{"compound": "N on O's site in amorphous InGaZnO4 of low density (5.53 g/cm³)", "system": "at an O site originally bonded to In at 2.13 Å, In at 2.16 Å, In at 2.22 Å, In at 2.34 Å", "method": "DD-PBE0", "remark": "a learned potential made the glass; not checked against measurements, and a related check on crystals missed; one site in one model", "E_CBM - E(+/-) [eV]": 1.43, "E(+/-) - E_VBM [eV]": 2.06}